Simulation summary

aminated m-HfO2(001) with 3.8 bridging NH2/nm² and 3.8 bridging OH/nm², surface Hf atom (bonded to 5 O and N, and to O of the adsorbate; 1.2 Å below the adsorbate-free surface's top heavy atom) beside intact adsorbed H2O, coverage = 0.95/nm2 by HSE06 ΔSCF on r2SCAN+rVV10 geometries (remark: its lab check passed, but had no case like this; the surface is metastable, as it has a lower form; at best metastable, as a reacted form is lower; less sure for a transition metal in a compound) -> binding energy offset of the hafnium 4f7/2 photoemission peak from the substrate's own peak -0.12 eV